First-principles data

At the RPBE on rescaled r²SCAN geometries level, a free-standing 0.48 nm diameter [100] nanowire of Mo3Al [No. 223] (6-atom Al2Mo4 repeat unit) (remark: not checked against measurements) shows a per-atom excess energy E_exc vs. bulk (0 K, extra atoms vs. Al metal) of 1.862 eV atom⁻¹ and an E_excess/A_nominal at 0 K (surplus atoms vs. metallic Al) of 2.34 J/m^2.
At the r²SCAN+rVV10 level, the etch step (*O)3Si(CF3) + HF(g) → (*O)3SiF + CHF3(g) (HF replacing CF3) on (101)-oriented α-cristobalite SiO2 with 4.9 single surface silanol groups per square nanometer (1.63 nm² slab model) (remark: not checked against measurements) shows a binding energy of the reactant to the surface (negative if bound) of -0.67 eV, a relative energy of the separated products (separated reactants = 0) of -1.82 eV, a reaction energy ΔEr (free reactants to adsorbed products, desorption excluded) of -2.12 eV and a desorption energy of the gas-phase product of 0.31 eV.
At the ωB97M-V//PBE0-D3(BJ) level, the gas-phase reaction YCp3(NH3) → YCp3 + NH3 (remark: not checked against measurements) shows a reaction enthalpy for bond cleavage at 298 K of 77.9 kJ/mol, a reaction Gibbs energy, ΔrG, at T = 298 K and p = 1 bar of 37 kJ/mol, a reaction Gibbs energy, ΔrG, at T = 500 K and p = 1 bar of 10 kJ/mol and a reaction Gibbs energy, ΔrG, at T = 700 K and p = 1 bar of -16 kJ/mol.
At the B2GP-PLYP-D3(BJ)//ωB97X-D3(BJ) level, the gas-phase dissociative electron attachment e⁻ + nBuSH → CH2CH2SH⁻ (as loosely held pieces) + C2H5 (parent molecule: 1-butanethiol) (remark: not checked against measurements) shows a thermochemical onset at 0 K of 1.59 eV.